Compound & Symmetry & Case & Functional & Remark & Result \\
\hline
gallium nitride & P6$_3$mc, No. 186 & substitutional P on the N site at the (0001) extrinsic stacking fault, q = 0 & r2SCAN & not checked against measurements & ΔE$_{seg}$ (site adjacent to the fault plane, nearest position, negative = segregation favored) -0.086 eV; ΔE$_{seg}$ (most favorable site near the fault, negative = segregation favored) -0.094 eV; change in fault energy per 1% of sites, estimated for a dilute random solid solution -3.8 mJ/m² \\
sinoite (disilicon dinitride oxide) & - & H$_{i}$-P$_{Si}$, charge +1, spin 1/2, about C1 symmetry, nucleus: O with 2 Si at 1.62 Å, 2.44 Å from the atom with the most spin & PBEsol on HSE06 geometries & this charge is never the stable one & ¹⁷O isotropic hyperfine coupling constant -15.7 MHz; ¹⁷O anisotropic HFCC A$_{aniso}$ (A∥ = A$_{iso}$ + 2A_aniso) -3.82 MHz; oxygen-17 quadrupole coupling constant (QCC) -5.00 MHz; site spin magnetisation (Voronoi-cell integration) 0.023 electrons \\
the aqueous cleavage of the Si-Si bond of Si(SiH3)F2-SiH3 (a cluster model of silicon) by HF & - & 2 further explicit waters, etchant at 1 mol/L, associative path & PBE0-D3(BJ)/SMD//B3LYP-D4 & this method missed its lab check; the change with temperature is unreliable & log10 of the per-bond transition state theory rate in s⁻¹ at 80 °C in 1 M etchant -2.1 \\
an isolated pair of neutral Si and Re atoms & - & lowest electronic state found, relative to the separate atoms & scalar-relativistic CCSD(T) & not checked against measurements & V(r = 0.25 Å) 9806.1 eV; V(r = 0.3 Å) 6246.4 eV; V(r = 0.6 Å) 818.6 eV; V(r = 0.7 Å) 483.3 eV; V(r = 0.8 Å) 299.4 eV \\
c-boron arsenide & - & V$_{As}$, energetically preferred configuration in each charge state & DD-r2SCAN & the same atoms are lower as another defect; not checked against measurements & V$_{rel}$ (q = +1, E$_F$ = VBM) -1.3 Å^3; defect relaxation volume in charge state +1 at E$_F$ = E$_{CBM}$ -2.3 Å^3; strain derivative of the defect formation energy, dE_f/dε, for biaxial tension in the (001) plane, q = +1, E$_F$ at the VBM 18 meV/%; dE_f/dε (uniaxial stress ∥ [110], tensile ε > 0, q = +1, E$_F$ = E$_{VBM}$) 9 meV/% \\
elementary step CH$_3$CH(CH$_3$)NCHCHNC(CH$_3$)CH$_3$* → CH$_3$CH(CH$_3$)NCHCHNC(CH$_2$)CH$_3$* + H* at the Al/Co-terminated (110) surface of CoAl & - & - & r2SCAN+rVV10//rev-vdW-DF2 & not checked against measurements; the slab's lower magnetic state isn't used & reaction energy with each species adsorbed separately -0.87 eV \\
P21/c monoclinic phase of HfO$_2$ with Al dopants at 6.25% of cation sites and charge-neutralizing O vacancies at 1.56% of sites & - & 0 GPa, Hf$_{30}$Al$_2$O$_{63}$ quasirandom supercell, single configuration & HSE06 & not checked against measurements & average high-frequency dielectric constant ε$_∞$ 4.18 \\
Al2O3 on Ge(001) & - & Ge atom (bonded to 1 H at 1.50 Å, 1 O at 1.80 Å and 2 Ge at 2.47 to 2.49 Å; 0.3 Å into the Ge from the interface) in a stack & r2SCAN ΔSCF on HSE06 geometries & atoms' shifts narrowly missed their lab check; one small model of the interface & Ge 2p chemical shift from the average binding energy in the bulk-like region of the elemental Ge 0.34 eV \\
threefold-coordinated Si with back bonds to one Ge, one O and one Si near the interface of HfO$_2$/SiO$_2$ on Si-strained Si$_{0.75}$Ge$_{0.25}$(001) & - & 0.6 Å into the Si0.75Ge0.25 from interface 1, the upper (001) face of Si0.75Ge0.25 against SiO2, total charge 0, reaction: Si• + H2S → Si-SH + H & RPBE & one path at one site in one model; the released atom ends up bonded, not free; not checked against measurements & energy change from the isolated neutral dangling bond and gaseous H$_2$S to the initial state 1.71 eV; formation energy of the final state from the neutral dangling bond and gas-phase H$_2$S 1.61 eV \\
gas-phase dissociative ionization e⁻ + InMe2I → InMe2⁺ + I + 2 e⁻ & - & - & ωB97M-V//ωB97X-D3(BJ) & not checked against measurements & thermochemical threshold at 0 K 8.95 eV \\
adsorbed SiH$_2$Cl on the Si-terminated (111) surface of C54-phase TiSi$_2$ at a preadsorbed Si coverage of 8.8 atoms nm⁻² & - & slab area 1.36 × 10⁻¹⁴ cm² per cell & r2SCAN+rVV10//rev-vdW-DF2 & the same calculation in rev-vdW-DF2 missed its lab check on clean surfaces & energy of formation from SiH$_4$(g), HCl(g) and H$_2$(g) -1.48 eV; change in adsorbate binding energy from the clean surface (positive = weakened, negative = strengthened) -0.14 eV \\
a-Al$_2$O$_3$ slab with 7.2 surface OH per nm² & - & reaction [C5H7O2]* + Mo(MeCp)(CO)2(NO) → [C5H7O2]Mo(MeCp)(CO)(NO)* + CO (Mo(MeCp)(CO)2(NO) = dicarbonyl(methylcyclopentadienyl)(nitrosyl)molybdenum) at a full inhibitor layer of acetylacetone (enol) (bound by Hacac + OH* → C5H7O2* + H2O; 3.6 per nm²), less one molecule per cell,, 1.11 nm² periodic slab, gas held at 10 Pa & transition-state theory on r2SCAN+rVV10 & not checked against measurements; an unconfirmed saddle; one patch of a glass that a learned potential made; the slab has a lower form; with estimated vibrations & log10 A (s⁻¹), reaction from the adsorbed state, 250 °C 11.3; log10 of the rate constant from the adsorbed state in s⁻¹ at 250 °C -12.7 \\
Si–C bond cleavage by HF in the low-k organosilicate cluster model SiF$_3$-CH$_3$ in aqueous solution & - & no further explicit waters, etchant at 1 mol/L, direct path with no adduct & ωB97M-V/SMD//B3LYP-D4 & this method missed its lab check & effective activation Gibbs energy at 25 °C (maximum rise above the lowest preceding minimum, reactants included) 168.4 kJ mol⁻¹; log10 of the per-bond transition state theory rate in s⁻¹ at 25 °C in 1 M etchant -16.7; log10 of the dilute-limit bimolecular TST rate constant per bond in M⁻¹ s⁻¹ at 25 °C -16.7 \\
silicon (100)-(2×1) surface with one OH group and one hydrogen atom per dimer and the groups lined up on one side of the row & - & band of the rock of CH3 bonded to C (mixed with the N-C stretch of CH2 bonded to C and N; the 2nd highest in wavenumber of 3 such; 3 modes per cell) at the reacting site after the step O-H* + Hf(NEtMe)4 → O-Hf(NEtMe)3* + HNEtMe, computational cell 1.2 nm² in area & r2SCAN+rVV10 & the product may have lower forms & intensity-weighted mean harmonic frequency 890 cm^-1; vibrational wavenumber in the harmonic approximation with hydrogen exchanged for deuterium 734 cm^-1 \\
iridium & Fm$\bar{3}$m, No. 225 & Ag diffusion by exchange with a vacancy, substituting for Ir, as a complex with a vacant Ir site & r2SCAN & - & Q$_B$(Ag, TS) from Bader charge analysis 0.20 e; μ(Ag) at the transition state 0.0 Bohr magnetons; defect relaxation volume in the saddle-point configuration 0.6 Å^3; d$_{min}$(Ag-Ir) at the TS 2.71 Å \\
Cu-Al compound Cu$_3$Al & Pmmn, No. 59 & randomly distributed substitutional Cu on Al sites, 6.2 defects per 100 lattice sites, i.e. 25% of the Al sublattice & PBEsol & - & closest Al···Al contact 3.60 Å; closest Al···Cu contact 2.54 Å; closest Cu···Cu contact 2.52 Å \\
gas-phase reaction HfFCl3 → HfCl3 + F & - & - & r2SCAN-D4//PBE0-D3(BJ) & not checked against measurements & ΔH$_{diss}$(298 K) of the bond 659.2 kJ mol⁻¹ \\
zinc-blende InP & F-43m & B on In's site next to interstitial H, in its lowest form at each charge & r2SCAN & - & minimum principal component of the elastic dipole tensor, charge state +1, Fermi level at the valence band maximum (positive for expansion) -10.2 eV; middle principal elastic dipole moment at charge +1, Fermi level at VBM (sign convention: positive expands the crystal) -10.2 eV; elastic dipole tensor, max. principal value (q = +1, E$_F$ at VBM, > 0 for expansion) 0.0 eV \\
a-SiO$_2$ slab with 4.1 surface OH per nm² & - & reaction O-H* + MoCl5 → O-MoCl4* + HCl at a full inhibitor layer of (dimethylamino)trimethylsilane (bound by SiMe3(NMe2) + H* → SiC3H9* + C2H7N; 2.8 per nm²), less one molecule per cell,, 1.45 nm² periodic slab, gas held at 10 Pa & transition-state theory on optB88-vdW//r2SCAN+rVV10 & not checked against measurements; one patch of a glass that a learned potential made; the slab has a lower form; with estimated vibrations & log10(net TOF / s⁻¹) at 250 °C, without competing reactions -1.5; log10(net TOF / s⁻¹) at 400 °C, without competing reactions -1.3; log10(net TOF / s⁻¹) at 550 °C, without competing reactions -1.2 \\
clean Cu(111) & - & reaction Ru(tmm)(CO)3 → Ru(tmm)(CO)2* + CO* (Ru(tmm)(CO)3 = tricarbonyl(trimethylenemethane)ruthenium) at a full inhibitor layer of iodoethane (bound by EtI → C2H5* + I*; 2.7 per nm²), 1.48 nm² of surface per supercell & r2SCAN+rVV10 & not checked against measurements; from a constrained structure, not a true saddle & E$_{TS}$ relative to the separated reactants 0.86 eV; activation barrier from the adsorbed state 1.33 eV; TS energy on the inhibited surface relative to that on the uninhibited surface, each at its best site 1.62 eV \\
orthorhombic BaNi$_2$P$_4$ & - & crystal structure from r²SCAN, cell edges a, b, c in order of increasing length & r2SCAN + spin-orbit coupling & - & G/A (ballistic) across (001) 0.261 ×10¹⁵ S/m²; G/A (ballistic) across (100) 0.271 ×10¹⁵ S/m²; G/A (ballistic) across (010) 0.375 ×10¹⁵ S/m²; G/A (ballistic) across (110) 0.330 ×10¹⁵ S/m²; G/A (ballistic) across (101) 0.297 ×10¹⁵ S/m²; G/A (ballistic) across (011) 0.368 ×10¹⁵ S/m² \\
gaseous CHFCl2 & - & name: dichlorofluoromethane & r2SCAN-D4//ωB97X-D3(BJ) & this method's mean absolute error is over its lab check's limit & first vertical ionization energy 11.39 eV \\
single Ni atom on suspended 1H-MoS$_2$ monolayer with a 21.8° 5-7 tilt grain boundary having S-S bonds & - & - & RPBE on r2SCAN+rVV10 geometries & the same calculation in r2SCAN+rVV10 missed its lab check & adsorption energy at the most stable site, relative to the isolated atom (positive = bound) 4.64 eV; saddle-point energy for passing through, measured from the free-atom limit -3.44 eV; relative energy of the deepest site (zero: adatom on pristine sheet) -1.99 eV; relative energy of the pass-through transition state (zero: adatom on pristine sheet) -0.79 eV \\
fcc Cu(111) / Hf-terminated CuAl2-type Hf2Si(110) junction & - & sequence from the lowest layer up, 13:3 near-coincidence of surface cells, strains within 0.9%, 11° rotation between one crystal's close-packed rows and the next's & LAK + Landauer transport & the same calculation in r2SCAN missed its lab check on sharp joins of pure metals; an idealized interface & areal resistance 3.89 fΩ m²; average reflection probability R for electrons incident from the lower Cu side 85.4 %; averaged electron reflection probability from the overlying Hf$_2$Si side 40.8 %; Landauer conductance per unit area 0.1624 ×10¹⁵ S/m² \\